DFT results

## wurtzite AlN (P63mc), +1% biaxial strain in the (10-10) plane
MACE-MPA-0 (machine-learned potential) results
energy relative to the unstrained cell: 2.220 meV/atom
mean in-plane stress, positive in tension: 3.352 GPa